* zinc-blende GeSi (F-43m, No. 216), interstitial lithium atom (Li_i), ordered host, defect in charge state +1: r2SCAN Li self-force constant (same in all directions) 3.6 eV/Å²
* 4H-SiC (P63mc), Li on C's site, 4H polytype, quasi-cubic (k) C site, charge -1, Li relaxed off the site, like an interstitial beside a vacancy: PBEsol (remark: from a small supercell, whose images affect the defect strongly) on-site force constant of Li along the softest direction 5.6 eV/Å², Li self-force constant in the principal direction of intermediate stiffness 11.4 eV/Å², largest eigenvalue of the on-site force-constant matrix of Li 11.4 eV/Å²
* diamond (C), interstitial lithium atom (Li_i), charge state +1: HSE06 (remark: from a small supercell, whose images affect the defect strongly) Li self-force constant (same in all directions) 29.9 eV/Å²
* tetragonal rutile O2Sn, lithium substituting for tin (LiSn), charge state -3: r2SCAN on-site force constant of Li along the softest direction 2.2 eV/Å², Li self-force constant in the principal direction of intermediate stiffness 2.8 eV/Å², largest eigenvalue of the on-site force-constant matrix of Li 4.1 eV/Å²
* monoclinic HfO2 (P21/c), Li on Hf's site, charge -3: PBEsol (remark: rough, as an atom is too loosely held to be harmonic) on-site force constant of Li along the softest direction 1.7 eV/Å², Li self-force constant in the principal direction of intermediate stiffness 2.5 eV/Å², largest eigenvalue of the on-site force-constant matrix of Li 4.0 eV/Å²
* wurtzite BeO (P6_3mc, No. 186), interstitial lithium atom (Li_i), charge state +1: HSE06 on-site force constant of Li along the softest direction 9.9 eV/Å², Li self-force constant in the principal direction of intermediate stiffness 14.7 eV/Å², largest eigenvalue of the on-site force-constant matrix of Li 14.7 eV/Å²
* bixbyite In2O3 (Ia-3), interstitial Li, charge +1: PBEsol on-site force constant of Li along the softest direction 3.7 eV/Å², Li self-force constant in the principal direction of intermediate stiffness 7.6 eV/Å², largest eigenvalue of the on-site force-constant matrix of Li 9.5 eV/Å²
* AsGa, interstitial lithium atom (Li_i), charge state +1: r2SCAN Li self-force constant (same in all directions) 3.3 eV/Å²
* corundum-type Ga2O3, interstitial lithium atom (Li_i), charge state +1: HSE06 on-site force constant of Li along the softest direction 3.5 eV/Å², Li self-force constant in the principal direction of intermediate stiffness 3.5 eV/Å², largest eigenvalue of the on-site force-constant matrix of Li 13.5 eV/Å²
* Ge, substitutional lithium atom (LiGe), charge state -1, 2 unpaired electrons: PBEsol (remark: rough, as its electronic state depends on the k-points; the host's gap nearly or wholly closes in this functional; rough, as an atom is too loosely held to be harmonic) on-site force constant of Li along the softest direction 4.6 eV/Å², Li self-force constant in the principal direction of intermediate stiffness 4.6 eV/Å², largest eigenvalue of the on-site force-constant matrix of Li 5.1 eV/Å²
* GaInO4Zn (R3m, No. 160), lithium substituting for gallium (LiGa), ordered host, defect in charge state -2: HSE06 (remark: its small supercell probably lowers the symmetry) on-site force constant of Li along the softest direction 2.7 eV/Å², Li self-force constant in the principal direction of intermediate stiffness 4.5 eV/Å², largest eigenvalue of the on-site force-constant matrix of Li 4.5 eV/Å²
* Si, substitutional lithium atom (LiSi), charge state -1, 2 unpaired electrons: HSE06 (remark: rough, as its electronic state depends on the k-points; rough, as an atom is too loosely held to be harmonic) on-site force constant of Li along the softest direction 3.2 eV/Å², Li self-force constant in the principal direction of intermediate stiffness 3.2 eV/Å², largest eigenvalue of the on-site force-constant matrix of Li 6.3 eV/Å²
* OZn, interstitial lithium atom (Li_i), charge state +1: HSE06 on-site force constant of Li along the softest direction 4.2 eV/Å², Li self-force constant in the principal direction of intermediate stiffness 6.5 eV/Å², largest eigenvalue of the on-site force-constant matrix of Li 6.5 eV/Å²
* InP, interstitial lithium atom (Li_i), charge state +1: r2SCAN Li self-force constant (same in all directions) 2.6 eV/Å²